Calculated properties

- SRO (SrRuO3) (#63), neutral Ru monovacancy, supercell of 30 atoms: rSCAN DOS within ~0.4 eV of E_F 0.641 states/eV per atom
- ordered Sn0.25Si0.25Ge0.5 (#160), In substitutional on Si, site fraction 1/7: LAK (remark: doubtful: it includes the strain energy of another functional's geometry) ΔE_sub -0.2 eV
- TiGeSi (Fdd2), (100) surface, 3.7 Å film: DFT (PBEsol) DOS within ~0.4 eV of E_F 0.750 states/eV per atom
- alpha-yttrium trialuminide, neutral Al monovacancy, supercell of 24 atoms: DFT (PBEsol) average displacement of first-nearest-neighbor atoms away from the defect site -0.008 angstrom, maximum host-atom displacement 0.055 angstrom
- yttrium scandate (YScO3) (#11): DFT (PBEsol) average volume per atom 13 A^3/atom
- MoTe4Br (#2), nanosheet, layer count 2: SevenNet-l3i5+D3(BJ) (machine-learned potential) energy of cleavage 0.4 J/m²
- TiPdSi2 (Pmn21), (100) surface, 7.8 Å film: DFT (PBE) DOS within ~0.2 eV of E_F 0.545 states/eV per atom
- GaAlIn2P3As (#38), neutral P antisite on the As site, pure-element reservoirs, 32-atom supercell: SevenNet-0+D3(BJ) (machine-learned potential) formation energy -0.1 eV
- Rh4Co3FeSc4 (#10): DFT-LDA calculated band-gap energy 0.0 eV
- (001) ZrHf2C3 surface (#71), film thickness 9.8 Å: DFT (PBEsol) electron work function 3.6 eV
- AgSb2AlSe5 (#156), nanosheet, layer number N = 1: r2SCAN+rVV10 (remark: doubtful: it includes the strain energy of another functional's geometry) formation enthalpy -0.3 eV per atom
- (11-20) ScLiS2 surface (#166), film thickness 7.4 Å: HSE06 hybrid DFT calculated minimum direct band gap 3.086 eV
- CuAgO (#67): DFT (PBE) length of lattice vector a 6.064 angstrom, b 7.430 angstrom, c lattice constant 4.219 angstrom
- SrHfNb2O8 (Cm): SevenNet-0+D3(BJ) (machine-learned potential) formation enthalpy -2.9 eV per atom
- InGaN2 (Cm), (010) surface, 6.7 Å film: PW91 E_vac − E_CBM 4.5 eV
- Al4GaInN6 (#8), neutral H in an interstitial position, pure-element reservoirs, 36-atom supercell: vdW-DF-C09 (remark: doubtful: it includes the strain energy of another functional's geometry) formation energy 2.3 eV